compound  case  theory  remark  quadrupole coupling C_Q of ¹⁷O [MHz]  field-gradient asymmetry η
amorphous InGaZnO4 generated with a cooling rate of 3 K/ps  O atom (bonded to 3 In and 1 Ga; 2.82 Å from the defect) at an O vacancy (charge 0; the missing O was bonded to 3 In and 1 Zn; nearest metals Zn at 1.7 Å, In at 1.8 Å, In at 2.6 Å, In at 3.1 Å and In at 3.3 Å)  r2SCAN  such values missed their lab check; a learned potential made the glass  -3.66  0.04